With HSE06 with spin–orbit coupling, we obtain for In0.75Al0.25As/In0.9375Ga0.0625P on InP(001) an electron barrier from the first layer into the second of 0.123 eV, a hole barrier from the first layer into the second of 0.364 eV, a calculated first layer's gap of 0.878 eV and a calculated second layer's gap of 1.36 eV.
Calculations on cubic BAs(110) on a tetragonal PtS(101) substrate with r2SCAN+rVV10 with HSE06 band edges yield a valence offset (film less substrate) of 0.394 eV and a conduction offset (film less substrate) of 0.581 eV.